Calculated properties

Within ωB97M-V on a saddle from the learned potential OrbMol-v2, the gas-phase ligand exchange Pt(CH3)2(cod) + Al(N(CH3)2)3 → Pt(N(CH3)2)(CH3)(cod) + Al(N(CH3)2)2(CH3) (cod: 1,5-cyclooctadiene) (remark: not checked against measurements; DFT didn't confirm this saddle) is found to have a saddle-point electronic energy on the singlet PES relative to the reactant asymptote of -7.4 kJ/mol.
A recoiling Al atom in AlF3 (176-atom α-AlF3 supercell at 0 K, 6-fold F-coordinated recoil atom, v ∥ [0.3 0.7 -1 0.59], 9° to the nearest bond, b = 0.3 Å for the F atom 1.8 Å ahead, one trajectory, T_recoil = 67.5 eV) was studied in HSE06 on r²SCAN geometries (remark: not checked against measurements), where its trajectory maximum of E_pot − E_pot(perfect crystal) equals 47.01 eV.
Within r2SCAN, an O atom (bonded to 3 Ga; 2.90 Å from the defect) at an O vacancy with one H 2.9 Å away (charge -1; as H on metal; the missing O was bonded to 3 Ga; the metals nearest to the vacant site are Ga at 1.3 Å, Ga at 1.6 Å, Ga at 2.6 Å, Ga at 3.5 Å and Ga at 3.5 Å) in a-Ga2O3 (remark: such values missed their lab check; a learned potential made the glass; metals trap two of the electrons) is found to have an electric quadrupole coupling constant C_Q of the O-17 nucleus of 5.09 MHz and an asymmetry parameter η of the electric field gradient tensor of 0.35.
A Ru substitutional (Ru_C) in cubic diamond (C) (spin-1/2 center with net charge +1 and nearly D_2d geometry) was studied in DD-PBE0 on HSE06 geometries, where its total spin population on the C atoms equals 0.24 electrons and its total spin population on the Ru atoms equals 0.76 electrons.
Within PBEsol ΔSCF on r²SCAN+rVV10 geometries, an O atom (bonded to W, and to Ir of the surface) of intact adsorbed WOCl4 on bare Ir(111) surface (adsorbed at an areal density of 0.98/nm²) (remark: not checked against measurements; partly dissociated, with a bond stretched by over 18%; at best metastable, as a reacted form is lower) is found to have an O 1s binding energy shift relative to O bonded to W in gas-phase WOCl4 (work function of the adsorbate-free surface added) of -2.76 eV.
The reaction O-Sn(tBu)(NMe2)2* + H2O → O-Sn(tBu)(NMe2)(OH)* + HNMe2 (co-reactant's ligand exchange; following O-H* + Sn(tBu)(NMe2)3 → O-Sn(tBu)(NMe2)2* + HNMe2; the grafted Sn is bonded to one O of the surface) on rutile SnO2(110), hydroxylated with 4.7 terminal OH/nm² and 4.7 bridging OH/nm² (in-plane supercell area 1.29 nm²) was studied in transition-state theory on rev-vdW-DF2//r²SCAN+rVV10 (remark: r2SCAN+rVV10 missed its lab check on barriers; a lower path may exist; sensitive to the slab's thickness), where its lg(r/s⁻¹) per free surface site, gas → TS, 1 Torr, 100 °C equals 4.3, its lg(r/s⁻¹) per free surface site, gas → TS, 1 Torr, 200 °C equals 3.8, its lg(r/s⁻¹) per free surface site, gas → TS, 1 Torr, 300 °C equals 3.5, its lg(r/s⁻¹) per free surface site, gas → TS, 1 Torr, 400 °C equals 3.4, its log10 of the surface reaction rate constant in s⁻¹, starting from the adsorbed state, at 100 °C equals 8.9 and its log10 of the surface reaction rate constant in s⁻¹, starting from the adsorbed state, at 200 °C equals 9.9.
Within r2SCAN, In on Cu's site in amorphous Cu50Ta50 (mean over sites) (remark: not checked against measurements; a learned potential made the glass; only 2 sites gave a value) is found to have a site-substitution energy against elemental bulk In and Cu of 0.53 eV.
Within RPBE//rev-vdW-DF2, the reaction Ru(tmm)(CO)3* → Ru(tmm)(CO)2* + CO* on Al-terminated RuAl(100) precovered with 16.1 H per nm² (1.61 nm² cell, tmm: trimethylenemethane) is found to have an activation energy from the adsorbed reactant of 0.50 eV, an energy of the activated complex relative to the reactant in the gas phase of 0.16 eV and a transition-state energy relative to that on the clean surface, both referenced to the gas phase of -0.34 eV.